Calculated properties

Formula & Symmetry & System & Method & Remark & Highest single-atom vibrational wavenumber with all other atoms frozen [cm-1] & Middle principal Einstein frequency of the atom with the rest of the lattice held fixed [cm-1] & Single-atom vibrational frequency in the softest direction with all other atoms frozen [cm-1] \\
\hline
ordered Hf$_{0.5}$Zr$_{0.5}$O$_2$ & Pc & H-H pair (H$_{i}$–H$_{i}$), polar orthorhombic phase, Hf and Zr in alternate (001) planes, charge -2, C1 symmetry, atom: the defect's H with the shorter distance to its nearest Zr, with 2 Zr, 4 O, 1 Hf and 1 H as neighbours & r²SCAN & - & 1657 & 1251 & 912 \\
4H-SiC & P63mc & N on C's site next to Si on C's site, 4H polytype, charge -1, Cs symmetry, atom: the defect's N, with 4 Si as neighbours & r²SCAN & the structure may be metastable in r2SCAN; may depend on the cell's size and k-points & 735 & 556 & 387 \\